Calculated properties

HSE06-D3(BJ)//r2SCAN+rVV10 with a CCSD(T) cluster correction predicts that the etch step (*O)2SiF2 + HF(g) → (*O)SiF3 + *OH (HF breaking the Si-O back bond, with a neighbouring group of the surface as the proton's relay; once the site has reacted with 1 HF) on amorphous SiO2 with a surface concentration of 1.4 free –OH sites/nm² (at the Si that starts bonded to F at 1.58, F at 1.58, O at 1.59 and O at 1.60 Å, whose 1.60 Å bond breaks, 1.45 nm² cell) (remark: r2SCAN+rVV10 missed its lab check on barriers; in some methods the barrier is that of a needless saddle; one patch of a glass that a learned potential made; one site of one small amorphous model; other bonds change too; the surface is metastable, as it has a lower form) has an activation barrier (from the adsorbed state) of 1.58 eV and an overall barrier (largest rise from any state to a later one) of 1.58 eV.